Computed values

When CaZn₁₁ (space group I4₁/amd, tetragonal) is calculated with r2SCAN, the unscreened Drude plasma energy is 4.34 eV, the minimum unscreened plasma energy over polarizations is 3.99 eV, the energy of the lowest plasmon mode is 11.75 eV, the plasmonic figure of merit −ε′/ε″ at 633 nm is 0.32, the αs (opaque sample) is 29 % and the fraction of daylight transmitted by a 10-nm-thick film is 9 %.
When SnSbSe₄ (space group C2/m, monoclinic) is calculated with r2SCAN+rVV10, the unscreened Drude plasma energy is 2.75 eV, the minimum unscreened plasma energy over polarizations is 1.87 eV, the energy of the lowest plasmon mode is 0.83 eV, the onset of interband transitions is 0.95 eV, the spectral width of the transmission window above the plasmon is 0.12 eV and the αs (opaque sample) is 67 %.
We ran r2SCAN on CoRu₃As₈ (space group P2/m, monoclinic) and found that its unscreened Drude plasma energy is 1.24 eV, its minimum unscreened plasma energy over polarizations is 0.55 eV, its energy of the lowest plasmon mode is 21.56 eV, its onset of interband transitions is 0.33 eV, its αs (opaque sample) is 55 % and its fraction of daylight transmitted by a 10-nm-thick film is 25 %.
We ran r2SCAN on Ca4Pt3Ag (space group Pmm2) and found that its unscreened Drude plasma energy is 3.64 eV, its minimum unscreened plasma energy over polarizations is 2.82 eV, its energy of the lowest plasmon mode is 7.08 eV, its plasmonic figure of merit −ε′/ε″ at 633 nm is 0.08, its αs (opaque sample) is 49 % and its fraction of daylight transmitted by a 10-nm-thick film is 31 %.
When Ti₁₀Ga₃Sb₃ (space group P-62m, hexagonal) is calculated with r2SCAN, the unscreened Drude plasma energy is 2.14 eV, the minimum unscreened plasma energy over polarizations is 1.81 eV, the energy of the lowest plasmon mode is 17.31 eV, the plasmonic figure of merit −ε′/ε″ at 633 nm is 0.07, the αs (opaque sample) is 46 % and the fraction of daylight transmitted by a 10-nm-thick film is 27 %.
We ran r2SCAN on TiMnRhIr (space group F-43m, cubic) and found that its unscreened Drude plasma energy is 2.82 eV, its energy of the lowest plasmon mode is 10.47 eV, its αs (opaque sample) is 42 %, its fraction of daylight transmitted by a 10-nm-thick film is 16 % and its average imaginary part of the interband relative permittivity (800–2500 nm) is 39.
We ran r2SCAN on Hf2Zn3Ga (space group Fmmm) and found that its unscreened Drude plasma energy is 3.86 eV, its minimum unscreened plasma energy over polarizations is 3.61 eV, its energy of the lowest plasmon mode is 15.93 eV, its αs (opaque sample) is 49 %, its fraction of daylight transmitted by a 10-nm-thick film is 28 % and its spectral width of the hyperbolic regime is 0.00 eV.
We ran r2SCAN on ScZr₂Ru₅Si₂ (space group P4/mbm, tetragonal) and found that its unscreened Drude plasma energy is 2.37 eV, its energy of the lowest plasmon mode is 20.49 eV, its αs (opaque sample) is 48 %, its fraction of daylight transmitted by a 10-nm-thick film is 19 %, its spectral width of the hyperbolic regime is 0.00 eV and its average imaginary part of the interband relative permittivity (800–2500 nm) is 22.
We ran r2SCAN on HfVB₄ (space group Immm, orthorhombic) and found that its unscreened Drude plasma energy is 5.06 eV, its minimum unscreened plasma energy over polarizations is 4.62 eV, its energy of the lowest plasmon mode is 22.13 eV, its αs (opaque sample) is 45 %, its fraction of daylight transmitted by a 10-nm-thick film is 28 % and its spectral width of the hyperbolic regime is 0.00 eV.
We ran r2SCAN on Ta₂RhAu (space group I4/mmm, tetragonal) and found that its unscreened Drude plasma energy is 6.02 eV, its energy of the lowest plasmon mode is 14.22 eV, its plasmonic figure of merit −ε′/ε″ at 633 nm is 0.35, its αs (opaque sample) is 36 %, its fraction of daylight transmitted by a 10-nm-thick film is 20 % and its spectral width of the hyperbolic regime is 0.00 eV.
When MnFeCoGa (space group Pmmm, orthorhombic) is calculated with r2SCAN, the unscreened Drude plasma energy is 4.13 eV, the minimum unscreened plasma energy over polarizations is 3.57 eV, the energy of the lowest plasmon mode is 17.66 eV, the plasmonic figure of merit −ε′/ε″ at 633 nm is 0.13, the αs (opaque sample) is 40 % and the fraction of daylight transmitted by a 10-nm-thick film is 23 %.
We ran r2SCAN on Hf₄SnC₃ (space group P6₃/mmc, hexagonal) and found that its unscreened Drude plasma energy is 4.16 eV, its minimum unscreened plasma energy over polarizations is 3.80 eV, its energy of the lowest plasmon mode is 19.79 eV, its αs (opaque sample) is 47 %, its fraction of daylight transmitted by a 10-nm-thick film is 26 % and its spectral width of the hyperbolic regime is 0.00 eV.
When Zn₄Ga₉Al₁₁ (space group Cmmm, orthorhombic) is calculated with r2SCAN, the unscreened Drude plasma energy is 7.92 eV, the minimum unscreened plasma energy over polarizations is 7.14 eV, the energy of the lowest plasmon mode is 14.40 eV, the plasmonic figure of merit −ε′/ε″ at 633 nm is 1.6, the αs (opaque sample) is 10 % and the fraction of daylight transmitted by a 10-nm-thick film is 8 %.
We ran r2SCAN+rVV10 on Zr₂TaTe₆ (space group C2/m, monoclinic) and found that its unscreened Drude plasma energy is 2.95 eV, its minimum unscreened plasma energy over polarizations is 1.15 eV, its energy of the lowest plasmon mode is 17.51 eV, its αs (opaque sample) is 58 %, its fraction of daylight transmitted by a 10-nm-thick film is 57 % and its spectral width of the hyperbolic regime is 0.23 eV.
We ran r2SCAN on Sc₆Au₅In (space group Immm, orthorhombic) and found that its unscreened Drude plasma energy is 4.11 eV, its minimum unscreened plasma energy over polarizations is 3.94 eV, its energy of the lowest plasmon mode is 12.05 eV, its plasmonic figure of merit −ε′/ε″ at 633 nm is 0.06, its αs (opaque sample) is 45 % and its fraction of daylight transmitted by a 10-nm-thick film is 46 %.
We ran r2SCAN on Y₂Ni₄GeSi₃ (space group P-4m2, tetragonal) and found that its unscreened Drude plasma energy is 4.95 eV, its minimum unscreened plasma energy over polarizations is 3.99 eV, its energy of the lowest plasmon mode is 17.16 eV, its plasmonic figure of merit −ε′/ε″ at 633 nm is 0.20, its αs (opaque sample) is 42 % and its fraction of daylight transmitted by a 10-nm-thick film is 39 %.
We ran r2SCAN on YIr2CuB (space group P4/mmm) and found that its unscreened Drude plasma energy is 3.85 eV, its minimum unscreened plasma energy over polarizations is 3.28 eV, its energy of the lowest plasmon mode is 14.45 eV, its αs (opaque sample) is 51 %, its fraction of daylight transmitted by a 10-nm-thick film is 23 % and its spectral width of the hyperbolic regime is 0.00 eV.
We ran r2SCAN on hcp Pt (space group P63/mmc) and found that its unscreened Drude plasma energy is 8.53 eV, its minimum unscreened plasma energy over polarizations is 8.19 eV, its plasmonic figure of merit −ε′/ε″ at 633 nm is 1.2, its αs (opaque sample) is 21 %, its fraction of daylight transmitted by a 10-nm-thick film is 22 % and its spectral width of the hyperbolic regime is 0.00 eV. Measurements on Pt (Fm-3m) find a plasma energy of 6.6 eV (300 K, infrared Drude fit).
We ran r2SCAN on RuAgAs (space group P4/nmm) and found that its unscreened Drude plasma energy is 2.86 eV, its minimum unscreened plasma energy over polarizations is 1.84 eV, its energy of the lowest plasmon mode is 17.67 eV, its αs (opaque sample) is 52 %, its fraction of daylight transmitted by a 10-nm-thick film is 18 % and its spectral width of the hyperbolic regime is 0.00 eV.
When BaNiGe (space group P213) is calculated with r2SCAN, the unscreened Drude plasma energy is 2.15 eV, the energy of the lowest plasmon mode is 11.36 eV, the αs (opaque sample) is 49 %, the fraction of daylight transmitted by a 10-nm-thick film is 26 % and the average imaginary part of the interband relative permittivity (800–2500 nm) is 25.
When TaW14Mo (space group Cmmm) is calculated with r2SCAN, the unscreened Drude plasma energy is 6.96 eV, the αs (opaque sample) is 38 %, the fraction of daylight transmitted by a 10-nm-thick film is 18 %, the spectral width of the hyperbolic regime is 0.00 eV and the average imaginary part of the interband relative permittivity (800–2500 nm) is 24.
We ran r2SCAN on Sc₂MgIr₃ (space group Cmmm, orthorhombic) and found that its unscreened Drude plasma energy is 6.38 eV, its minimum unscreened plasma energy over polarizations is 6.26 eV, its energy of the lowest plasmon mode is 12.23 eV, its plasmonic figure of merit −ε′/ε″ at 633 nm is 0.52, its αs (opaque sample) is 38 % and its fraction of daylight transmitted by a 10-nm-thick film is 33 %.
We ran r2SCAN on SrRhGe₂Si (space group I4mm, tetragonal) and found that its unscreened Drude plasma energy is 4.52 eV, its minimum unscreened plasma energy over polarizations is 4.26 eV, its energy of the lowest plasmon mode is 15.22 eV, its plasmonic figure of merit −ε′/ε″ at 633 nm is 0.72, its αs (opaque sample) is 38 % and its fraction of daylight transmitted by a 10-nm-thick film is 39 %.
When Y2Pt3InSi4 (space group P-4m2) is calculated with r2SCAN, the unscreened Drude plasma energy is 4.63 eV, the minimum unscreened plasma energy over polarizations is 2.64 eV, the energy of the lowest plasmon mode is 17.00 eV, the αs (opaque sample) is 47 %, the fraction of daylight transmitted by a 10-nm-thick film is 29 % and the spectral width of the hyperbolic regime is 0.00 eV.